According to PBEsol, the hexagonal FeCoPt (11-20) surface (space group P-6m2, hexagonal) (film thickness 6.1 Å) has a D(E) averaged from about 0.2 eV below to about 0.2 eV above E_F of 0.838 states/eV per atom, a spin polarisation in the vicinity of the Fermi level of -60.26 % and a largest on-site spin moment of 2.889 Bohr magnetons.
At the r2SCAN level, the (110) surface of Au8Ge (space group I4/mmm) (6.2 Å film) (remark: doubtful) shows a D(E) averaged from about 0.2 eV below to about 0.2 eV above E_F of 0.361 states/eV per atom.
At the PBEsol level, the cubic YPo (10-10) surface (space group Fm-3m, cubic) (film thickness 7.6 Å) shows a D(E) averaged from about 0.2 eV below to about 0.2 eV above E_F of 0.820 states/eV per atom.
According to HSE06, the hexagonal La3Ir2PtSn3 (10-10) surface (space group P-62m, hexagonal) (film thickness 6.5 Å) has a D(E) averaged from about 0.2 eV below to about 0.2 eV above E_F of 0.454 states/eV per atom.
At the N12 level, orthorhombic Ir5Rh4 (space group Immm, orthorhombic) shows a D(E) averaged from about 0.2 eV below to about 0.2 eV above E_F of 1.126 states/eV per atom.
According to r2SCAN, the tetragonal NbMo2 (001) surface (space group I4/mmm, tetragonal) (film thickness 4.8 Å) has a D(E) averaged from about 0.2 eV below to about 0.2 eV above E_F of 2.024 states/eV per atom.
At the HSE06 level, the (101) surface of Ta4Mo (space group I4/mmm) (9.5 Å film) shows a D(E) averaged from about 0.2 eV below to about 0.2 eV above E_F of 0.798 states/eV per atom.
According to HISS, the tetragonal CaRhSi (100) surface (space group P4/nmm, tetragonal) (film thickness 10.2 Å) has a D(E) averaged from about 0.2 eV below to about 0.2 eV above E_F of 0.372 states/eV per atom.
At the rVV10 level, a 2D slab of orthorhombic ZrSnSe4 (space group Pmn21, orthorhombic) (3 ML) shows a D(E) averaged from about 0.2 eV below to about 0.2 eV above E_F of 0.324 states/eV per atom.
At the r2SCAN level, the hexagonal MnNi5 (10-10) surface (space group P-62m, hexagonal) (film thickness 14.8 Å) shows a D(E) averaged from about 0.2 eV below to about 0.2 eV above E_F of 0.825 states/eV per atom, a spin polarisation in the vicinity of the Fermi level of -62.45 % and a largest on-site spin moment of 3.636 Bohr magnetons.
According to PBEsol, hexagonal FeGa2Al6 (space group P-62m, hexagonal) has a D(E) averaged from about 0.2 eV below to about 0.2 eV above E_F of 0.295 states/eV per atom, a spin polarisation in the vicinity of the Fermi level of 8.39 %, a modulus of rigidity (Hill average) of 47.65 GPa, an aggregate Young's modulus Y (VRH) of 121.7 GPa, a c11 of 177.2 GPa and a c12 of 62.13 GPa.
At the HSE06 level, the (101) surface of V5WRu4 (space group P4/mmm) (11.7 Å film) shows a D(E) averaged from about 0.2 eV below to about 0.2 eV above E_F of 0.546 states/eV per atom.
At the r²SCAN+SOC level, the rhombohedral Sc3Zr2N4 (10-11) surface (space group R-3m, rhombohedral) (film thickness 8.3 Å) shows a D(E) averaged from about 0.2 eV below to about 0.2 eV above E_F of 0.570 states/eV per atom.
According to HSE06, the (110) surface of V4Pt5Au (space group P4/mmm) (7.6 Å film) has a D(E) averaged from about 0.2 eV below to about 0.2 eV above E_F of 0.785 states/eV per atom.
At the MS-PBEl level, the tetragonal V8Ru (110) surface (space group I4/mmm, tetragonal) (film thickness 12.6 Å) shows a D(E) averaged from about 0.2 eV below to about 0.2 eV above E_F of 1.263 states/eV per atom.
At the PBEsol level, the orthorhombic TaAu5 (010) surface (space group Amm2, orthorhombic) (film thickness 8.4 Å) (remark: doubtful: the cells may differ in a second way, such as a distortion that only some of them made, so their differences needn't come from the stated change) shows a D(E) averaged from about 0.2 eV below to about 0.2 eV above E_F of 0.464 states/eV per atom.